CsK3Se2 (space group P-4m2)
functional: hybrid DFT (HSE06)
calculated smallest direct gap: 2.836 eV

In4AlAs2Sb3 (space group Imm2)
functional: r2SCAN+rVV10+SOC
remark: doubtful: the gap is so narrow that the bands may be crossed or inverted
calculated smallest direct gap: 0.028 eV

Rb2Mg2SbBi (space group P4mm)
functional: hybrid DFT (HSE06)
calculated smallest direct gap: 1.363 eV

Ta2K3SbO9 (space group P-3m1)
functional: GW (G0W0 from HSE06)
calculated smallest direct gap: 5.262 eV